Computed values

Mg$_{2}$PBr (R3m), -1% biaxial strain in the (11-20) plane by DFT-PBE → computed bandgap 0.39 eV
LiNa$_{2}$SbI$_{6}$ (P4/m) by DFT-HSE06 → computed bandgap 0.47 eV
WMo3SeTe7 (P3m1), +1.5% biaxial strain in the (0001) plane by PBE0@PBE → computed bandgap 1.47 eV
aluminum arsenide, -3% biaxial strain in the (001) plane by HSE06@PBE → computed bandgap 1.89 eV; vs observed: unstrained AlAs (zincblende, F-43m): band gap 2.15 eV (298 K)